Computed values

r2SCAN+rVV10 gives orthorhombic Li₁₂Ga₄SO₁₁ (#38) a heat of formation of -1.87 eV/atom. PBE predicts that wurtzite cadmium monosulfide has a heat of formation of -0.64 eV/atom. In the lab, CdS (P63mc) shows a formation enthalpy of -162 kJ/mol (α (hexagonal), 298 K). rev-vdW-DF2 gives hexagonal Ga₂PCl (#187) a heat of formation of -0.32 eV/atom. MACE-MPA-0 (machine-learned potential) gives cubic dipalladium silicide (Pd₂Si) (#225) a heat of formation of -0.63 eV/atom. Experimentally, Pd2Si (P-62m) has a formation enthalpy of -240 kJ/mol (298 K). LDA gives trigonal Pb₃Zn₃S₅Se (#156) (remark: doubtful: it includes the strain energy of another functional's geometry) a heat of formation of -0.55 eV/atom. PBEsol gives tetragonal TiWRu₂ (#123) (remark: doubtful: it includes the strain energy of another functional's geometry) a heat of formation of -0.25 eV/atom. PBE+D3(BJ) gives MgCuSn (F-43m) a heat of formation of -0.11 eV/atom. PW91 predicts that rhombohedral Ir₆GeAs (#166) (remark: doubtful: it includes the strain energy of another functional's geometry) has a heat of formation of 0.34 eV/atom.